Calculations on the P–vacancy complex (P$_{Si}$–V$_{Si}$) in 3C-SiC (space group F-43m) (3C polytype, charge 0, spin 3/2, about Cs symmetry, nucleus: P with 4 C at 1.75 to 1.84 Å, part of the defect, 4.91 Å from the atom with the most spin) with PBEsol on HSE06 geometries (remark: the isotropic part lacks core polarization; in a test radical the isotropic part was over 25% off the all-electron value) yield an A$_{iso}$(³¹P) of -11.6 MHz and an axial hyperfine parameter b of phosphorus-31 (with A∥ = a + 2b) of -0.18 MHz.

Calculations on a substitutional Ge impurity at the P site in 3C-GaP (charge 0, spin 1/2, about C1 symmetry, nucleus: P with 4 Ga at 2.36 to 2.39 Å, 3.81 Å from the atom with the most spin) with HSE06 (remark: sensitive to the k-mesh; the isotropic part lacks core polarization) yield an A$_{iso}$(³¹P) of 30.0 MHz and an axial hyperfine parameter b of phosphorus-31 (with A∥ = a + 2b) of 20.1 MHz.

Calculations on the Si–H complex (Si$_{In}$–H$_{i}$) in ZB InP (charge +1, spin 1/2, about C3v symmetry, nucleus: P with 1 H at 1.58 Å and 3 In at 2.55 Å, with the most spin) with PBEsol on HSE06 geometries (remark: this charge is never the stable one; the isotropic part lacks core polarization; in a test radical the isotropic part was over 25% off the all-electron value) yield an A$_{iso}$(³¹P) of 300 MHz and an axial hyperfine parameter b of phosphorus-31 (with A∥ = a + 2b) of 107 MHz.

Calculations on the Al–P complex (Al$_{Ge}$–P$_{Ge}$) in alpha-quartz GeO$_{2}$ (charge +1, spin 1/2, about C1 symmetry, nucleus: P with 4 O at 1.52 to 1.55 Å, part of the defect, 4.12 Å from the atom with the most spin) with HSE06 (remark: HSE06, which gave the structure, may spread the hole too far; the isotropic part lacks core polarization) yield an A$_{iso}$(³¹P) of -0.57 MHz and an axial hyperfine parameter b of phosphorus-31 (with A∥ = a + 2b) of 0.39 MHz.